First-principles data

trigonal PaVSiO6 [P312]
functional: DFT-r2SCAN
in-plane electron effective mass m*_ab: 5.3 m0
electron effective mass along the c axis: 12 m0

monoclinic Sc2Se2S [C2/m]
functional: DFT-r2SCAN
electron mass 27° off the a-axis: 0.39 m0
electron effective mass at 27° from the normal to the ab plane: 0.51 m0
electron mass parallel to the b-axis: 0.57 m0

orthorhombic C5H7ClN2NiO4 [Pna2_1]
functional: r2SCAN+rVV10
electron effective mass along the c axis: 3.0 m0
electron mass parallel to the b-axis: 4.3 m0
effective mass of electrons along the crystallographic a axis: 31 m0

tetragonal calcium molybdenum oxide [I4_1/amd]
functional: DFT-r2SCAN
in-plane electron effective mass m*_ab: 1.3 m0
electron effective mass along the c axis: 1.1 m0

rhombohedral Cs4La3NpS8 [R-3m]
functional: r2SCAN+rVV10
in-plane electron effective mass m*_ab: 0.57 m0
electron effective mass along the c axis: 0.68 m0

tetragonal AgMgInF6 [P4_2nm]
functional: DFT-r2SCAN
in-plane electron effective mass m*_ab: 0.53 m0
electron effective mass along the c axis: 0.52 m0

monoclinic Cs4HCl2F [P2/m]
functional: r2SCAN+rVV10
electron mass parallel to the b-axis: 0.54 m0
m_n* at 7° to the bc-plane normal: 0.67 m0
electron mass 7° off the c-axis: 1.2 m0

triclinic C10H8N2O3S [P-1]
functional: r2SCAN+rVV10
electron mass 10° off the [1−11] direction: 1.2 m0
electron mass 20° off the [1−1−1] direction: 12 m0
electron mass 13° off the [110] direction: 42 m0

C4H10Cl2N2NiO2 [P21/c]
functional: r2SCAN+rVV10
electron mass parallel to the b-axis: 34 m0
conduction-band effective mass normal to the (001) plane: 36 m0

Zn(BH4)2 [I4122]
functional: DFT-r2SCAN
in-plane electron effective mass m*_ab: 1.0 m0
electron effective mass along the c axis: 0.37 m0

orthorhombic lanthanum orthoniobate [Cmc2_1]
functional: DFT-r2SCAN
effective mass of electrons along the crystallographic a axis: 0.89 m0
electron effective mass along the c axis: 2.5 m0
electron mass parallel to the b-axis: 3.5 m0

orthorhombic Ba4AlSbO8 [Cmmm]
functional: DFT-r2SCAN
effective mass of electrons along the crystallographic a axis: 0.48 m0
electron effective mass along the c axis: 0.49 m0
electron mass parallel to the b-axis: 0.52 m0

monoclinic C6H6O4 [P2_1/m]
functional: r2SCAN+rVV10
effective mass of electrons along the crystallographic a axis: 2.4 m0
electron mass parallel to the b-axis: 8.2 m0
electron effective mass along the c axis: 43 m0

orthorhombic CePN3 [Cmcm]
functional: DFT-r2SCAN
electron effective mass along the c axis: 16 m0
electron mass parallel to the b-axis: 17 m0
effective mass of electrons along the crystallographic a axis: 24 m0

Ba8P5I [I-4]
functional: r2SCAN+rVV10
in-plane electron effective mass m*_ab: 1.0 m0
electron effective mass along the c axis: 0.33 m0

orthorhombic cobalt(II) metasilicate [Pbca]
functional: r2SCAN+U
effective mass of electrons along the crystallographic a axis: 13 m0

monoclinic Ga2TeSeS [Cc]
functional: r2SCAN+rVV10
electron mass 4° off the a-axis: 0.26 m0
electron mass parallel to the b-axis: 0.32 m0
electron effective mass at 4° from the normal to the ab plane: 1.0 m0

AgHg2PdF8 [P2/m]
functional: DFT-r2SCAN
electron mass parallel to the b-axis: 1.7 m0
electron effective mass along the c axis: 9.8 m0
effective mass of electrons along the crystallographic a axis: 45 m0

Rb2BeO2 [C2/m]
functional: DFT-r2SCAN
m_n* at 19° to the bc-plane normal: 0.43 m0
electron mass parallel to the b-axis: 0.46 m0
electron mass 19° off the c-axis: 0.51 m0

monoclinic SrCI [C2/m]
functional: r2SCAN+rVV10
m_n* at 11° to the bc-plane normal: 0.65 m0
electron mass parallel to the b-axis: 0.90 m0
electron mass 11° off the c-axis: 1.9 m0

monoclinic KLuGeSe3 [P2_1/m]
functional: r2SCAN+rVV10
electron mass parallel to the b-axis: 0.15 m0
electron mass 4° off the a-axis: 1.4 m0
electron effective mass at 4° from the normal to the ab plane: 12 m0

monoclinic C4H9Li2MoNO9 [C2/m]
functional: r2SCAN+U+rVV10
electron effective mass along the c axis: 11 m0

Ti2NiRuSb2 [I-42d]
functional: DFT-r2SCAN
in-plane electron effective mass m*_ab: 0.93 m0
electron effective mass along the c axis: 1.8 m0

trigonal RbNa2RhH6 [P-3m1]
functional: DFT-r2SCAN
in-plane electron effective mass m*_ab: 0.65 m0
electron effective mass along the c axis: 0.63 m0

Mg2Sn3O8 [C2/m]
functional: DFT-r2SCAN
m_n* at 4° to the bc-plane normal: 0.37 m0
effective electron mass m*_e (⊥ to that direction): 0.31 m0

Li7N2Br [Cmmm]
functional: DFT-r2SCAN
electron mass parallel to the b-axis: 0.35 m0
electron effective mass along the c axis: 0.35 m0
effective mass of electrons along the crystallographic a axis: 0.45 m0

tetragonal Cs3PaTe8 [I-42m]
functional: r2SCAN+rVV10
in-plane electron effective mass m*_ab: 10 m0
electron effective mass along the c axis: 7.7 m0

C8H5BrN2S [P-1]
functional: r2SCAN+rVV10
electron mass 9° off the a-axis: 1.8 m0
effective electron mass at 16° to the b* axis: 8.2 m0
electron effective mass at 10° from the normal to the ab plane: 16 m0

monoclinic Cs3La2DyS6 [C2/m]
functional: r2SCAN+rVV10
electron mass parallel to the b-axis: 0.53 m0
m_n* at 8° to the bc-plane normal: 0.54 m0
electron mass 8° off the c-axis: 0.60 m0

Zn2PdO4 [P4122]
functional: DFT-r2SCAN
in-plane electron effective mass m*_ab: 0.98 m0
electron effective mass along the c axis: 4.0 m0

monoclinic Zn2MnSiO6 [P2_1]
functional: r2SCAN+U
effective mass of electrons along the crystallographic a axis: 1.3 m0
electron mass parallel to the b-axis: 5.5 m0

BaYAgS3 [Cmcm]
functional: DFT-r2SCAN
effective mass of electrons along the crystallographic a axis: 0.44 m0
electron mass parallel to the b-axis: 1.0 m0
electron effective mass along the c axis: 1.1 m0